Simulation summary

| Formula | System | Theory | Remark | Result |
|---|---|---|---|---|
| near-interface V_As in a pseudomorphic In0.5Ga0.5As/InP(001) heterostructure | 0.8 Å into the In0.5Ga0.5As from interface 1, at a site bonded to 1 Ga + 3 In | r2SCAN meta-GGA | one site in one model; not converged with the cell's size; the same calculation in HSE06 missed its lab check | U_eff (q = -1) 0.50 eV; U_eff (q = -2) 0.12 eV |
| In vacancy in the interfacial region between Al2O3 and the As-terminated In0.5Ga0.5As(001) substrate | 5.4 Å into the In0.5Ga0.5As from interface 2, the lower As-terminated (001) face of In0.5Ga0.5As against Al2O3, at a site bonded to 4 As | HISS | one site in one model; the defect moves or rebonds away from this site; the same calculation in HSE06 missed its lab check | U_eff (q = +2) -0.10 eV; U_eff (q = +1) 0.44 eV; U_eff (q = 0) -0.31 eV |
| Ga_Si defect near the interface of Si3N4 with the polar faces of GaN | 4.0 Å into the amorphous Si3N4 from interface 1, the Ga face, (0001), of GaN against Si3N4, at a site bonded to 4 N | r2SCAN meta-GGA | one site in one model; its rebonding leaves an atom further out short of a bond; involves a charge at which the stack's own anions bond to each other; the same calculation in HSE06 missed its lab check | U_eff (q = 0) -2.27 eV |
| interstitial H near the interface of monoclinic ZrO2(001) on amorphous SiO2 | 0.1 Å into the amorphous SiO2 from interface 1, bonded to 1 O at charge +1, bonded to 1 Si + 1 Zr at charge -1 | TASK | one site in one model; the H stays a proton, with its electrons on the stack's own atoms; a charge may be bound only by the small cell; the same calculation in HSE06 missed its lab check | U_eff (q = 0) -1.88 eV |
| C interstitial near the nitrided SiO2/4H-SiC interface on the polar (0001) and (000-1) faces | 2.2 Å into the amorphous SiO2 from interface 2, the C face, (000-1), of 4H-SiC against nitrided SiO2, bonded to 1 O + 1 Si at charge +2, bonded to 1 O + 2 Si at charge -2 | r2SCAN meta-GGA | one site in one model; includes a wider rearrangement of the stack; its rebonding leaves an atom further out short of a bond; the defect moves or rebonds away from this site; not converged with the cell's size; the same calculation in HSE06 missed its lab check | U_eff (q = 0) 2.54 eV; U_eff (q = -1) 0.06 eV |
| N-vacancy defect near the interface between Al2SiO5 and GaN(0001) | 3.5 Å into the GaN from interface 2, the N face, (000-1), of GaN against Al2SiO5, at a site bonded to 4 Ga | r2SCAN meta-GGA | one site in one model; the same calculation in HSE06 missed its lab check | U_eff (q = 0) -0.08 eV |
| silicon vacancy near the interface between SiO2 and Si0.75Ge0.25(110) strained to the Si lattice | 4.7 Å into the Si0.75Ge0.25 from interface 1, at a site bonded to 1 Ge + 3 Si | HSE06 hybrid DFT | one site in one model; this method missed its lab check | U_eff (q = -1) 0.21 eV |
| O vacancy near the interface in HfO2/SiO2/Si(110) | 0.1 Å into the amorphous HfO2 from interface 2, the first interface of SiO2 with HfO2, at a site bonded to 2 Hf + 1 Si | HISS | one site in one model; a nearby site is lower; a lower state of another sort isn't counted; a lower structure may be missing; the same calculation in HSE06 missed its lab check | U_eff (q = +1) 0.56 eV |